- rhombohedral CuGaTe₂ (copper gallium ditelluride) (R3m, #160): r2SCAN+rVV10 plasma frequency 1.36 eV, vF,rms 3.72 ×10⁵ m/s, product of resistivity and mean free path 105 ×10⁻¹⁶ Ω m², minimum plasma frequency 1.24 eV, maximum plasma energy ħω_p 1.42 eV, electrical resistivity times electron mean free path (ρ·λ) for transport along the best axis 96.9 ×10⁻¹⁶ Ω m²
- Mg3Pd2In (P4/mmm): DFT (r2SCAN) V/N 17.9 Å³ per atom
- tetragonal ScMgAg (I4mm, #107): DFT (r2SCAN) Sc 3d projected DOS at the Fermi level (states/eV per Sc atom) 1.31, Ag 4d projected DOS at the Fermi level (states/eV per Ag atom) 0.054
- trigonal BiFeIrO₆ (P3̄1c, #163): r2SCAN+U V/N 11.6 Å³ per atom
- tetragonal Ra₂NiN₂ (I4/mmm, #139): DFT (r2SCAN) net magnetization 0.00 μB per atom
- monoclinic PtTe₂Se₂ (C2/m, #12): r2SCAN+rVV10 Pt 5d projected DOS at the Fermi level (states/eV per Pt atom) 0.19, Te 5s projected DOS at the Fermi level (states/eV per Te atom) 0.016, Te 5p projected DOS at the Fermi level (states/eV per Te atom) 0.22, Se 4p projected DOS at the Fermi level (states/eV per Se atom) 0.19
- monoclinic BaSc₂F₈ (C2/m, #12): DFT (r2SCAN) avg. Bader vol. (Ba) 21.5 Å³, avg. Bader vol. (Sc) 8.1 Å³, avg. Bader vol. (F) 12.2 Å³
- orthorhombic Zr₃InC (Cmcm, #63): DFT (r2SCAN) imaginary dielectric function ε2 (interband only) at 0.5 eV 32, imaginary dielectric function ε2 (interband only) at 0.75 eV 18, imaginary dielectric function ε2 (interband only) at 1 eV 12, imaginary dielectric function ε2 (interband only) at 1.25 eV 14, imaginary dielectric function ε2 (interband only) at 1.5 eV 16, imaginary dielectric function ε2 (interband only) at 2 eV 17